Calculated properties

| Compound | Symmetry | Case | Theory | Remark | Result |
|---|---|---|---|---|---|
| LaGaSe2 | Pm | - | r2SCAN+rVV10 | - | formation energy per atom -1.6 eV atom⁻¹ |
| K2ZnGeTe4 | I-42m | - | HSE06 | - | calculated smallest direct gap 1.37 eV; calculated Eg (with SOC) 0.96 eV |
| In2Ti2O7 | C2/m | - | r2SCAN+rVV10 | - | formation energy per atom -2.7 eV atom⁻¹ |
| Pd5Ge | C2/m | (011) surface | RPBE | - | γ_surf 1.1 J m-2 |
| Pd2CdIn2 | P-3m1 | (0001) surface | r²SCAN | on (0001), with the saddle 0.04 eV below the gas | DFT-r2SCAN reaction barrier for H2S dissociation starting from the free molecule and clean surface 0.00 eV |
| Cs2LiCl3 | Cmcm | - | DD-r2SCANH with spin-orbit coupling | - | DD-r²SCANH Eg(min. direct) − Eg(fundamental) 0.00 eV |
| ZnIn2SnSb4 | I-42m | - | r2SCAN+rVV10 | - | crystal density 5.69 g/cm3; energy above the lowest-energy combination of other phases 5 meV/atom; atomisation energy per atom 2.84 eV atom⁻¹ |
| NiPdTe | Pnma | - | r²SCAN | - | crystal density 9.75 g/cm3; energy above the lowest-energy combination of other phases 28 meV/atom; atomisation energy per atom 3.91 eV atom⁻¹; density of states at the Fermi level 0.48 per eV per atom |
| In7AlP8 | F-43m | interstitial He | r²SCAN | - | single-atom helium binding energy in the host -0.65 eV; volume occupied by a single inserted He atom 3.3 Å³; change in total magnetization of the cell upon insertion of one He atom 0.00 μB |
| Mn2Ni5Si | P4/mmm | - | r²SCAN | - | mean atomic volume 11 Å3/atom |
| Sr7MgAl16Si16O64 | P1 | no spin | r²SCAN | - | calculated band gap 5.3 eV |
| alpha-quartz-type GaAsO4 | P3121 | - | r²SCAN | - | static εr 6 |
| LiAlSi | F-43m | - | r²SCAN | - | formation energy per atom -0.3 eV atom⁻¹ |
| Ca2HgZnTe4 | I-42m | - | DD-r2SCANH with spin-orbit coupling | - | DD-r²SCANH Eg(min. direct) − Eg(fundamental) 0.06 eV |
| La2ZnO4 | Cmce | - | r²SCAN | - | magnetic moment 0.0 μB/atom |
| D023 hafnium trialuminide | - | (112) surface | r²SCAN | - | γ_surf 1.7 J m-2 |